DFT results

According to PBEsol, hexagonal Pd₂Cu₃In intermetallic in P-62m (cell parameters taken from Au₂Cu₃In) has an average DOS within approximately ±0.2 eV of the Fermi level of 0.377 states/eV per atom, a Drude ħω_p (rms average over x, y and z) of 5.865 eV, an intraband plasma frequency ω_p (E ∥ ab) of 5.987 eV, a Drude plasma energy ħω_p along the c axis of 5.614 eV, a direction-averaged ρλ of 10.77 10⁻¹⁶ Ω m² and a resistivity–mean free path product in the basal plane of 10.57 10⁻¹⁶ Ω m².
According to LDA, monoclinic Si₂SeS₂ in Cc has a formation energy from the elements of -0.32 eV atom⁻¹.
According to DD-RSH-CAM, Cs2Mg2CuAgSe4 in C2/m has a calculated band gap E_g of 4.21 eV.
According to r2SCAN, chalcopyrite ZnSiN₂ (under biaxial strain of -2% in the (110) plane) (remark: without LO-TO splitting) has a maximum zone-center phonon frequency (no LO-TO splitting) of 925 cm-1.